First-principles data

Calculations on NaV5Nb4O18 (space group Cm) with DFT-r2SCAN yield a largest local magnetic moment (spin contribution) of 1.820 Bohr magnetons.
With DFT-PBEsol, we obtain for Pd4AuCuSn2 (space group Amm2) a volumetric mass density of 12.11 g/cc, a mean nearest-neighbor separation of 2.742 Å, a unit-cell parameter a of 4.613 Å, a unit cell dimension b of 5.730 Å, a cell length c of 9.585 Å and a ⟨d⟩ from the Pd site to its 12 NNs of 2.822 Å.
Calculations on Au (space group Fm-3m) with DFT-r2SCAN yield a DOS within ~0.2 eV of EF of 0.272 states/eV per atom and a Fermi velocity averaged over the Fermi surface of 14.16 10⁵ m/s.
With DFT-PBEsol, we obtain for Pb3SnZr2O9 (space group Cmmm) (remark: doubtful) an average electron effective mass of 0.30 mₑ.